Computed values

* BaSrHfTiO₆ in Pmmm: PBEsol+U average electron effective mass 0.65 m₀
* Ge₂CO₂ in I-4m2, 2D form, 2-layer slab: DFT (LDA) average electron effective mass 0.29 m₀